DFT results

α-copper pyrophosphate (space group C2/c, no. 15), (10-1) surface plane, O termination above O (out of CuO), O (out of PO), P (out of PO), Cu (out of CuO) and O by DFT-r2SCAN -> γ_surf 0.56 J/m2
ordered In0.75Ga0.25P (space group P-43m, no. 215), vanadium dopant on a Ga site, in the growth environment that most promotes this defect by r2SCAN with HSE06 band edges -> formation energy with the Fermi level at midgap 1.35 eV